Simulation summary

We ran r2SCAN on Ni2TbB2C (I4/mmm) and found that its elastic constant C$_{11}$ is 306 GPa, its elastic constant C$_{12}$ is 147 GPa, its elastic constant C$_{13}$ is 146 GPa, its elastic constant C$_{33}$ is 271 GPa, its elastic constant C$_{44}$ is 66.8 GPa and its elastic constant C$_{66}$ is 139 GPa.

When SrPtZnGa (R3m, rhombohedral) is calculated with r2SCAN, the elastic constant C$_{11}$ is 154 GPa, the elastic constant C$_{12}$ is 75.6 GPa, the elastic constant C$_{13}$ is 26.7 GPa, the elastic constant C$_{33}$ is 90.5 GPa, the elastic constant C$_{44}$ is 14.8 GPa and the elastic constant C$_{14}$ is -1.3 GPa.

When NiRhPd4 (C2/m) is calculated with r2SCAN, the elastic constant C$_{44}$ is 97.6 GPa, the elastic constant C$_{55}$ is 93.1 GPa, the elastic constant C$_{66}$ is 56.1 GPa, the elastic constant C$_{15}$ is 15.9 GPa, the elastic constant C$_{25}$ is 10.9 GPa and the elastic constant C$_{35}$ is -24.5 GPa.

We ran r2SCAN on AgTiO(AsO$_{4}$) (C2/c, monoclinic) and found that its elastic constant C$_{11}$ is 126 GPa, its elastic constant C$_{12}$ is 85.9 GPa, its elastic constant C$_{13}$ is 60.1 GPa, its elastic constant C$_{22}$ is 226 GPa, its elastic constant C$_{23}$ is 89.9 GPa and its elastic constant C$_{33}$ is 217 GPa.

We ran r2SCAN on ScZr$_{3}$C$_{4}$ (P2/c, monoclinic) and found that its elastic constant C$_{46}$ is 7.3 GPa.

We ran r²SCAN+U on NiAl$_{2}$O$_{4}$ (nickel aluminum oxide) (Imma, orthorhombic) and found that its elastic constant C$_{44}$ is 64.4 GPa, its elastic constant C$_{55}$ is 133 GPa and its elastic constant C$_{66}$ is 58.3 GPa.

We ran r²SCAN+rVV10 on BaSb2O4 (C2/m) and found that its elastic constant C$_{46}$ is -1.0 GPa.

We ran r²SCAN+rVV10 on TiSnS$_{3}$ (P2$_{1}$/m, monoclinic) and found that its elastic constant C$_{46}$ is 3.1 GPa.